DFT results

crystal & symmetry & case & theory & result \\
\hline
brannerite-type V$_{2}$ZnO$_{6}$ & - & temperature: 300 & Boltzmann equation in r2SCAN & average frequency-normalised phonon linewidth at 300 K (Boltzmann transport, r2SCAN) 8.96 % \\
SrPb$_{4}$Se$_{5}$ (strontium lead selenide) & P4/mmm & - & Boltzmann equation in r2SCAN+rVV10 & average frequency-normalised phonon linewidth at 300 K (Boltzmann transport, r2SCAN) 8.51 % \\
MnGeO$_{4}$ & Cmmm & temperature: 300, grain: 20 & Boltzmann equation in r2SCAN & average frequency-normalised phonon linewidth at 300 K (Boltzmann transport, r2SCAN) 0.80 %; fractional contribution of intermode tunnelling to κ$_{ph}$ at T = 300 K from the phonon Boltzmann equation in r2SCAN 0.61 % \\
SnWO$_{4}$ (tin tungsten oxide) & P2$_{1}$3 & temperature: 300 & Boltzmann equation in r2SCAN & average frequency-normalised phonon linewidth at 300 K (Boltzmann transport, r2SCAN) 11.10 % \\
AgScSe2 & P3m1 & temperature: 300 & Boltzmann equation in r2SCAN & average frequency-normalised phonon linewidth at 300 K (Boltzmann transport, r2SCAN) 27.50 % \\
ordered Hg$_{2}$GaTe$_{3}$I$_{0.5}$Br$_{0.5}$ & Cm & - & Boltzmann equation in r2SCAN+rVV10 & average frequency-normalised phonon linewidth at 300 K (Boltzmann transport, r2SCAN) 15.01 % \\
MgNiO$_{2}$ (magnesium nickel oxide) & R-3m & temperature: 300 & Boltzmann equation in r2SCAN & average frequency-normalised phonon linewidth at 300 K (Boltzmann transport, r2SCAN) 1.10 %; fractional contribution of intermode tunnelling to κ$_{ph}$ at T = 300 K from the phonon Boltzmann equation in r2SCAN 1.00 % \\
Sc$_{3}$S$_{4}$ (scandium sulfide) & I4/mmm & temperature: 300 & Boltzmann equation in r2SCAN+rVV10 & average frequency-normalised phonon linewidth at 300 K (Boltzmann transport, r2SCAN) 0.70 %; fractional contribution of intermode tunnelling to κ$_{ph}$ at T = 300 K from the phonon Boltzmann equation in r2SCAN 1.00 % \\
MoGe$_{2}$ (molybdenum germanide) & P6$_{2}$22 & temperature: 300 & Boltzmann equation in r2SCAN & average frequency-normalised phonon linewidth at 300 K (Boltzmann transport, r2SCAN) 0.91 %; fractional contribution of intermode tunnelling to κ$_{ph}$ at T = 300 K from the phonon Boltzmann equation in r2SCAN 4.80 % \\
KLiO & Cmce & temperature: 300 & Boltzmann equation in r2SCAN & average frequency-normalised phonon linewidth at 300 K (Boltzmann transport, r2SCAN) 9.30 % \\
NaCl-type RaO & - & temperature: 300 & Boltzmann equation in r2SCAN & average frequency-normalised phonon linewidth at 300 K (Boltzmann transport, r2SCAN) 15.51 % \\
YCoC (yttrium cobalt carbide) & P4$_{2}$/mmc & temperature: 300 & Boltzmann equation in r2SCAN & average frequency-normalised phonon linewidth at 300 K (Boltzmann transport, r2SCAN) 0.30 %; fractional contribution of intermode tunnelling to κ$_{ph}$ at T = 300 K from the phonon Boltzmann equation in r2SCAN 1.00 % \\
CsTlZrTe2Se & P21/c & temperature: 300 & Boltzmann equation in r2SCAN & average frequency-normalised phonon linewidth at 300 K (Boltzmann transport, r2SCAN) 10.22 % \\
Zn$_{4}$B$_{6}$O$_{13}$ & I-43m & temperature: 300 & Boltzmann equation in r2SCAN & average frequency-normalised phonon linewidth at 300 K (Boltzmann transport, r2SCAN) 0.85 % \\
Cs$_{4}$RbSiBiAs$_{2}$ & P2$_{1}$/m & temperature: 300 & Boltzmann equation in r2SCAN & average frequency-normalised phonon linewidth at 300 K (Boltzmann transport, r2SCAN) 8.33 % \\
HfTe$_{2}$O$_{6}$ & Pa-3 & temperature: 300 & Boltzmann equation in r2SCAN+rVV10 & average frequency-normalised phonon linewidth at 300 K (Boltzmann transport, r2SCAN) 29.10 % \\
cinnabar HgTe & P3$_{1}$21 & temperature: 300 & Boltzmann equation in r2SCAN+rVV10 & average frequency-normalised phonon linewidth at 300 K (Boltzmann transport, r2SCAN) 9.05 % \\
Zr$_{3}$Pt$_{3}$Sb$_{4}$ (zirconium platinum antimonide) & I-43d & - & Boltzmann equation in r2SCAN & average frequency-normalised phonon linewidth at 300 K (Boltzmann transport, r2SCAN) 1.13 % \\
ordered Zr$_{0.5}$Ti$_{0.5}$RuRhAl & I-42d & - & Boltzmann equation in r2SCAN & average frequency-normalised phonon linewidth at 300 K (Boltzmann transport, r2SCAN) 0.40 % \\
SbB3O6 & P213 & temperature: 300 & Boltzmann equation in r2SCAN & average frequency-normalised phonon linewidth at 300 K (Boltzmann transport, r2SCAN) 33.34 % \\
Cs$_{4}$VSe$_{4}$ (cesium vanadium selenide) & P4$_{2}$/nmc & temperature: 300 & Boltzmann equation in r2SCAN & average frequency-normalised phonon linewidth at 300 K (Boltzmann transport, r2SCAN) 7.30 %; fractional contribution of intermode tunnelling to κ$_{ph}$ at T = 300 K from the phonon Boltzmann equation in r2SCAN 27.00 % \\
Nb$_{2}$VMoSe$_{6}$ (niobium vanadium molybdenum selenide) & P6$_{3}$22 & temperature: 300 & Boltzmann equation in r2SCAN & average frequency-normalised phonon linewidth at 300 K (Boltzmann transport, r2SCAN) 0.50 %; fractional contribution of intermode tunnelling to κ$_{ph}$ at T = 300 K from the phonon Boltzmann equation in r2SCAN 1.93 % \\
ordered Mg$_{0.25}$Hg$_{0.75}$Te & P-43m & temperature: 300 & Boltzmann equation in r2SCAN+rVV10 & average frequency-normalised phonon linewidth at 300 K (Boltzmann transport, r2SCAN) 10.22 % \\
Cs2SeO4 & Pnma & temperature: 300 & Boltzmann equation in r2SCAN & average frequency-normalised phonon linewidth at 300 K (Boltzmann transport, r2SCAN) 23.50 % \\
MgMnVB$_{2}$O$_{6}$ & Pnn2 & temperature: 300 & Boltzmann equation in r2SCAN & average frequency-normalised phonon linewidth at 300 K (Boltzmann transport, r2SCAN) 1.54 %; fractional contribution of intermode tunnelling to κ$_{ph}$ at T = 300 K from the phonon Boltzmann equation in r2SCAN 4.33 % \\
AuMgAgSiTe$_{4}$ & I-4 & temperature: 300 & Boltzmann equation in r2SCAN+rVV10 & average frequency-normalised phonon linewidth at 300 K (Boltzmann transport, r2SCAN) 14.33 % \\
YIn$_{11}$N$_{12}$ (yttrium indium nitride) & Cmc2$_{1}$ & - & Boltzmann equation in r2SCAN+rVV10 & average frequency-normalised phonon linewidth at 300 K (Boltzmann transport, r2SCAN) 0.27 % \\
Bi$_{2}$ZnO$_{6}$ (bismuth zinc oxide) & P4$_{2}$/mnm & temperature: 300, grain: 50 & Boltzmann equation in r2SCAN & average frequency-normalised phonon linewidth at 300 K (Boltzmann transport, r2SCAN) 1.83 %; fractional contribution of intermode tunnelling to κ$_{ph}$ at T = 300 K from the phonon Boltzmann equation in r2SCAN 4.39 % \\
K$_{6}$GeO$_{8}$S & P2$_{1}$ & temperature: 300 & Boltzmann equation in r2SCAN & average frequency-normalised phonon linewidth at 300 K (Boltzmann transport, r2SCAN) 30.15 % \\
Cd4SeS3 & Pm-3m & - & Boltzmann equation in r2SCAN & average frequency-normalised phonon linewidth at 300 K (Boltzmann transport, r2SCAN) 14.85 % \\
hexagonal delafossite ScCuO$_{2}$ & - & temperature: 300 & Boltzmann equation in r2SCAN & average frequency-normalised phonon linewidth at 300 K (Boltzmann transport, r2SCAN) 1.33 %; fractional contribution of intermode tunnelling to κ$_{ph}$ at T = 300 K from the phonon Boltzmann equation in r2SCAN 0.89 % \\
RbSnBi & Pnma & temperature: 300 & Boltzmann equation in r2SCAN & average frequency-normalised phonon linewidth at 300 K (Boltzmann transport, r2SCAN) 8.40 % \\